Computed values

We ran r²SCAN on Cu2ZnGeS2Se2 (space group Fmm2) and found that its formation energy is -0.50 eV per atom. We ran HSE on Sc3BiSe4Te2 (space group Cm) (remark: doubtful: it includes the strain energy of another functional's geometry) and found that its formation energy is -1.41 eV per atom. We ran r²SCAN on MgPb4Se3S2 (space group Immm) and found that its formation energy is -0.81 eV per atom. We ran HSE on MoPtTe4 (space group P-3m1) (remark: doubtful: it includes the strain energy of another functional's geometry) and found that its formation energy is -0.31 eV per atom. We ran rVV10 on Hf4RuAl (space group I422) and found that its formation energy is -0.30 eV per atom. We ran rSCAN on ZrAgGa2 (space group P4/mmm) and found that its formation energy is -0.43 eV per atom. We ran SevenNet-0 (machine-learned potential) on ordered Sc2Hf0.5Zr0.5Co3 (space group I4/mmm) and found that its formation energy is -0.40 eV per atom. We ran HSE on HfZr3CN3 (space group Pmm2) and found that its formation energy is -1.68 eV per atom. We ran r²SCAN on K2Cd2SnTe4 (space group C2/m) and found that its formation energy is -0.75 eV per atom. When Ti2NbV2Fe (space group C2/m) is calculated with HSE, the formation energy is 0.13 eV per atom. We ran optB88-vdW on InSbS3 (space group C2/m) (remark: doubtful: it includes the strain energy of another functional's geometry) and found that its formation energy is -0.48 eV per atom. When Si2SeS2 (space group Cc) is calculated with DFT-LDA, the formation energy is -0.32 eV per atom. When K2MgGeSe4 (space group I-42m) is calculated with AM05 (remark: doubtful: it includes the strain energy of another functional's geometry), the formation energy is -0.94 eV per atom. When HfCuSn (space group F-43m) is calculated with GGA-PBEsol, the formation energy is -0.23 eV per atom. We ran DFT-LDA on HfZrCSb (space group P63mc) and found that its formation energy is -0.88 eV per atom. We ran GGA-PBEsol on Hg3Mg3S5Te (space group P3m1) and found that its formation energy is -0.77 eV per atom.